First-principles data

Compound & System & Method & Remark & Initial-state O 1s core-level binding energy shift relative to the O average in the defect-free film [eV] & Initial-state O 1s core-level binding energy shift relative to the same atom in the defect-free structure [eV] \\
\hline
a-InGaZnO (In:Ga:Zn = 1:4:1) & O atom (bonded to 2 Ga and 1 Zn; 3.03 Å from the defect) at interstitial H (charge +1; as a hydroxyl; nearest metals Ga at 2.3 Å, Ga at 2.4 Å, Zn at 2.5 Å, Zn at 2.6 Å and Ga at 3.1 Å) & r2SCAN & not checked against measurements; a learned potential made the glass; without the cell's charged background, about 0.2 eV higher per unit of positive charge; with the core hole its sign may differ & -0.39 & 0.21 \\
non-crystalline In2O3 & O atom (bonded to 4 In; 3.25 Å from the defect) at two interstitial H from a split H2 (charge 0; as one H on metal and a hydroxyl; the metals nearest to either H are In at 1.9 Å, In at 2.1 Å, In at 2.6 Å, In at 2.6 Å and In at 3.1 Å) & r2SCAN & not checked against measurements; a learned potential made the glass; includes a lasting rearrangement of the glass; with the core hole its sign may differ & 0.16 & -0.12 \\